Computed values

TaSn3S2Se6 [No. 156]; revTPSS (remark: doubtful: it includes the strain energy of another functional's geometry); formation energy from the elements -0.5 eV per atom
TaNbN2 [Cm], at 3 GPa; GGA-PBEsol; volume 13 Å^3/atom
B4P3As [No. 156], +2.4% shear deformation between [11-20] and [1-100]; WC; computed VBM–CBM gap 0.5 eV
CaYCu4 [No. 216]; GGA-PBEsol; ν_VRH 0.322; polycrystalline P-wave velocity 4.512 km s⁻¹; vt (polycrystal) 2.313 km s⁻¹; Debye temperature from elastic constants 302.9 K
Cu2SnGeS6 [R3]; HSE12s; computed VBM–CBM gap 0.0 eV
La2Rh4CoAs3 [No. 115]; GGA-PBEsol; net spin moment 0.2 μ_B/atom
BaFePtP2 [No. 22]; HSE12; computed VBM–CBM gap 0.0 eV
Mg2Hg3Zn2S7 [No. 160]; GGA-PBEsol; direction-averaged hole mass mh (harmonic mean) 0.289 m_e